First-principles data

Compound, Space group, System, Theory, Remark, Result
monoclinic GeSi2N4(010) slab, P2_1/m, slab thickness = 7.4 Å, PBE, -, ionization potential 5.68 eV
Li2TaNbN4, C2/m, "(010) surface, 7.6 Å film", LDA, -, computed band gap 0.49 eV
rhombohedral CdSnO3 (cadmium metastannate), R32, "neutral Sn vacancy, relative to the pure elements, supercell of 30 atoms", PBEsol, -, defect formation energy 10.46 eV
hexagonal MoSiC2, P6_3mc, -, PET-OMAD-S (machine-learned potential), -, elastic constant C44 64.06 GPa; Poisson's ratio (Hill average) 0.336
monoclinic ordered In0.8Al0.2P, Cm, "neutral P vacancy (site 2 of 5), 30-atom supercell", HSE06, doubtful, net spin moment of the cell 0.500 μB; largest spin moment on one atom 0.052 μB
Sc2AlN3, Immm, "(010) surface, 4.5 Å film", PBE, -, surface energy 0.95 J/m²
BiSbTe3, -, "Sn on the Sb site in a sheet, site fraction 1/4", HSE03, doubtful, work function 5.01 eV
orthorhombic GeHfO4(100) slab, Cmmm, slab thickness = 13.1 Å, PBE, -, ionization potential 7.81 eV